Computed values

| Crystal | Symmetry | System | Theory | Remark | Surface formation energy [J/m2] |
|---|---|---|---|---|---|
| monoclinic RhGaGe | P21/m, #11 | (20-1) surface plane | r²SCAN | perhaps lowered by a distortion | 0.91 |
| tetragonal Pr2ScSi2 | P4/mbm, #127 | (001) surface plane | r²SCAN | - | 1.41 |
| triclinic Y6Bi17NbO36 | P1, #1 | (101) surface plane | r²SCAN | perhaps lowered by a distortion | 0.58 |
| tetragonal Mg5Ag3 | I4/mcm, #140 | (110) surface plane | r²SCAN | - | 0.93 |
| monoclinic Ba4CaZnSi8B4O28 | Cm, #8 | (010) surface plane | r²SCAN | perhaps lowered by a distortion | 1.16 |
| orthorhombic Hf3FeN | Cmcm, #63 | (011) surface plane | r²SCAN | - | 2.12 |
| trigonal Ag18NiN6Se5O18 | P3, #143 | (10-11) surface plane, no spin | r²SCAN | may be polar | 0.56 |
| tetragonal HoPd5Si | P4/mmm, #123 | (101) surface plane | r²SCAN | - | 1.74 |
| rhombohedral Bi2SbSe | R-3m, #166 | (11-20) surface plane | r²SCAN+rVV10 | - | 0.32 |
| C15 YFe2 | Fd-3m | (211) surface | r²SCAN+rVV10 | - | 1.77 |
| hexagonal WB4 | P63/mmc, #194 | (10-10) surface plane | r²SCAN | - | 2.97 |
| trigonal K4Zr5O12 | P-3m1, #164 | (10-12) surface plane | r²SCAN | - | 1.01 |
| triclinic La8Sc7RhO24 | P-1, #2 | (02-3) surface plane | r²SCAN | - | 1.30 |
| hexagonal InTaS2 | P-6m2, #187 | (0001) surface plane | GGA-PBEsol | - | 0.33 |
| tetragonal NaCu7In8Te16 | I-4, #82 | (112) surface plane | r²SCAN | - | 0.36 |
| triclinic VIn3Al8Sb12 | P1, #1 | (001) surface plane | r²SCAN+rVV10 | - | 0.78 |
| orthorhombic Y6MgFe2 | Immm, #71 | (011) surface plane | r²SCAN | - | 1.14 |
| monoclinic Ba3Mg2Bi4 | C2/m, #12 | (20-1) surface plane | r²SCAN+rVV10 | - | 0.50 |
| orthorhombic SmMgCo | Cmcm, #63 | (150) surface plane | r²SCAN | - | 1.02 |
| CuAlSnS4 | Imma | (001) surface | r²SCAN+rVV10 | - | 0.67 |
| AgInS2 | Pna21 | (120) surface | r²SCAN+rVV10 | - | 0.56 |
| cubic TlBa2SbO6 | Fm-3m, #225 | (311) surface plane | r²SCAN | - | 1.04 |
| L10 AgSbTe2 | - | (201) surface plane | RPBE | - | 0.06 |
| Sc3AlN | Pm-3m | (310) surface | r²SCAN | - | 1.85 |
| cubic Laves phase CaIr2 | - | (331) surface plane | r²SCAN | - | 1.86 |
| tetragonal Ta8Ir | I4/mmm, #139 | (211) surface plane | r²SCAN | - | 2.93 |
| hexagonal LaPt4Ga6 | P-6m2, #187 | (11-21) surface plane | r²SCAN+rVV10 | - | 1.45 |
| tetragonal NiAs2O4 | P42/mbc, #135 | (210) surface plane | r²SCAN+U | - | 0.51 |
| orthorhombic Tb2Co2In | Cmmm, #65 | (041) surface plane | r²SCAN | - | 1.21 |
| tetragonal RbPd4S2 | P42/mnm, #136 | (101) surface plane | r²SCAN | - | 0.57 |
| rhombohedral YMgCu10 | R3m, #160 | (0001) surface plane | r²SCAN | - | 1.41 |
| tetragonal Sc2Au2Sn | P4/mbm, #127 | (211) surface plane | r²SCAN+rVV10 | - | 1.40 |